freestanding (100)-oriented monoclinic HfO2 (P21/c) thin film with a thickness of 6 cation layers, at -1.5% biaxial strain, bare | r2SCAN on r2SCAN+rVV10 geometries (remark: not checked against measurements) | surface energy per unit area (mean of both faces, relative to the equally strained crystal): 2.0 J/m^2 | relative energy (unstrained monoclinic P21/c bulk taken as zero): 580.7 meV per cation | excess energy of the equally strained parent bulk over the zero-strain bulk monoclinic polymorph (P21/c): 27.6 meV per cation | absolute value of the vacuum-level discontinuity across the film: 0.00 eV
freestanding (010)-oriented antipolar Pbca Hf0.5Zr0.5O2 thin film with a thickness of 4 cation layers, indexed on a 10.0 × 5.2 × 5.1 Å cell, Hf and Zr in alternate planes, bare | one-shot HSE06 on r2SCAN+rVV10 orbitals and geometries (remark: not checked against measurements) | surface energy per unit area (mean of both faces): 1.6 J/m^2 | total energy relative to the bulk m-phase (P21/c): 691.8 meV per cation | energy of the parent bulk crystal relative to the bulk monoclinic (P21/c) phase: 54.8 meV per cation
freestanding (001)-oriented monoclinic ZrO2 (P21/c) thin film with a thickness of 6 cation layers, at +1.5% biaxial strain, bare | PBEsol on r2SCAN+rVV10 geometries (remark: not checked against measurements) | surface energy per unit area (mean of both faces, relative to the equally strained crystal): 1.6 J/m^2 | relative energy (unstrained monoclinic P21/c bulk taken as zero): 476.5 meV per cation | excess energy of the equally strained parent bulk over the zero-strain bulk monoclinic polymorph (P21/c): 24.7 meV per cation | absolute value of the vacuum-level discontinuity across the film: 0.00 eV